Calculations on the reaction O-H* + HfCl4 → O-HfCl3* + HCl at a full inhibitor layer of 2,2,6,6-tetramethyl-3,5-heptanedione (enol) (bound by Hthd + OH* → C11H19O2* + H2O; 1.4 per nm²), less one molecule per cell, on a-SiO₂ with an OH site density of 4.1 sites/nm² (1.45 nm² cell, gas at 10 Pa) with transition-state theory on optB88-vdW//r2SCAN+rVV10 (remark: not checked against measurements; one patch of a glass that a learned potential made; the slab has a lower form; with estimated vibrations) yield an Arrhenius activation energy E_a with the adsorbed state as initial state, T = 250 °C of 0.43 eV, a log10 of the forward rate constant from the adsorbed state (s⁻¹) at 250 °C of 9.0, a log10 of the rate constant of the reverse reaction in s⁻¹ at 250 °C of 12.2, an E_a,des of the gaseous product at 250 °C (Arrhenius) of 0.35 eV, a log10(k_des/s⁻¹) of the gaseous product at 250 °C of 12.2 and a log10 of the fraction of impinging molecules that react at 250 °C of 0.0. Calculations on the reaction N-H* + Mo(NtBu)2(NMe2)2 → N-Mo(NtBu)2(NMe2)* + HNMe2 (Mo(NtBu)2(NMe2)2 = bis(tert-butylimido)bis(dimethylamido)molybdenum) at a full inhibitor layer of acetylacetone (enol) (bound by Hacac + NH2* → C5H7O2* + NH3; 3.4 per nm²), less one molecule per cell, on amorphous Si3N4 with 4.3 NH2 and 4.3 NH per nm² (1.16 nm² cell, gas at 10 Pa) with transition-state theory on optB88-vdW//r2SCAN+rVV10 (remark: not checked against measurements; crowded by its periodic images; from a constrained structure, not a true saddle; its edge-sharing tetrahedra may be unusually reactive; one patch of a glass that a learned potential made; the slab has a lower form; with estimated vibrations) yield an Arrhenius activation energy E_a with the adsorbed state as initial state, T = 250 °C of 3.29 eV and a log10 of the forward rate constant from the adsorbed state (s⁻¹) at 250 °C of -21.0. With transition-state theory on r2SCAN+rVV10, we obtain for the reaction [C4H9O3P]H* + HfCl4 → [C4H9O3P]HfCl3* + HCl at a full inhibitor layer of butylphosphonic acid (bound by BuPO3H2 → PC4H10O3* + ½ H2; 5.6 per nm²) on pristine (100) surface of TiN (1.78 nm² cell, gas at 10 Pa) (remark: not checked against measurements; from a constrained structure, not a true saddle; its electronic state is in doubt; with estimated vibrations) an Arrhenius activation energy E_a with the adsorbed state as initial state, T = 250 °C of 4.93 eV, a log10(ν / s⁻¹) of the reaction out of the adsorbed state at 250 °C of 11.6 and a log10 of the forward rate constant from the adsorbed state (s⁻¹) at 250 °C of -35.9. Calculations on the reaction O-H* + MoO2Cl2 → O-MoO2Cl* + HCl at a full inhibitor layer of (diethylamino)trimethylsilane (bound by SiMe3(NEt2) + H* → SiC3H9* + C4H11N; 2.7 per nm²) on amorphous Al2O3 with 7.2 OH per nm² (1.11 nm² cell, gas at 10 Pa) with transition-state theory on ωB97M-V//r2SCAN+rVV10 (remark: not checked against measurements; one patch of a glass that a learned potential made; the slab has a lower form; with estimated vibrations) yield an Arrhenius activation energy E_a with the adsorbed state as initial state, T = 400 °C of 0.78 eV, a log10 of the forward rate constant from the adsorbed state (s⁻¹) at 400 °C of 7.4, a log10 of the rate constant of the reverse reaction in s⁻¹ at 400 °C of 8.3 and a log10 of the fraction of impinging molecules that react at 400 °C of -6.4. Calculations on the reaction Hf(NMe2)4 → C8H23HfN4* + H* (by C-H scission; Hf(NMe2)4 = tetrakis(dimethylamido)hafnium) at a full inhibitor layer of acetic acid (bound by AcOH → C2H3O2* + ½ H2; 7.6 per nm²), less one molecule per cell, on bare Ru(0001) (1.57 nm² cell, gas at 10 Pa) with transition-state theory on rev-vdW-DF2//r2SCAN+rVV10 (remark: not checked against measurements; an unconfirmed saddle; with estimated vibrations) yield an Arrhenius activation energy E_a with the adsorbed state as initial state, T = 250 °C of 0.98 eV, a log10 of the forward rate constant from the adsorbed state (s⁻¹) at 250 °C of -0.8 and a log10 of the fraction of impinging molecules that react at 250 °C of -16.0. With transition-state theory on r2SCAN+rVV10, we obtain for the reaction Ru(EtCp)2 → C14H17Ru* + H* (by C-H scission; Ru(EtCp)2 = bis(ethylcyclopentadienyl)ruthenium) at a full inhibitor layer of ethanol (bound by EtOH → C2H5O* + ½ H2; 6.7 per nm²), less one molecule per cell, on bare (110) face of tungsten (1.48 nm² cell, gas at 10 Pa) (remark: not checked against measurements; the reference layer relaxed to a lower form; with estimated vibrations) an Arrhenius activation energy E_a with the adsorbed state as initial state, T = 250 °C of 1.17 eV, a log10(ν / s⁻¹) of the reaction out of the adsorbed state at 250 °C of 12.6, a log10 of the forward rate constant from the adsorbed state (s⁻¹) at 250 °C of 1.4, a log10 of the rate constant of the reverse reaction in s⁻¹ at 250 °C of 5.6 and a log10 of the fraction of impinging molecules that react at 250 °C of -12.1. Calculations on the reaction C3H9OSi* + H2O → C3H10OSi + OH* at a full inhibitor layer of (dimethylamino)trimethylsilane (bound by SiMe3(NMe2) + H* → SiC3H9* + C2H7N; 2.5 per nm²) on amorphous HfO2 with 6.7 OH per nm² (1.19 nm² cell, gas at 10 Pa) with transition-state theory on optB88-vdW//r2SCAN+rVV10 (remark: r2SCAN+rVV10 missed its lab check on layers' densities and losses; one patch of a glass that a learned potential made) yield an Arrhenius activation energy E_a with the adsorbed state as initial state, T = 250 °C of 0.96 eV, a log10 of the forward rate constant from the adsorbed state (s⁻¹) at 250 °C of 3.2, a log10 of the rate constant of the reverse reaction in s⁻¹ at 250 °C of 9.4, an E_a,des of the gaseous product at 250 °C (Arrhenius) of 0.64 eV, a log10(k_des/s⁻¹) of the gaseous product at 250 °C of 11.0 and a log10 of the fraction of impinging molecules that react at 250 °C of -5.2.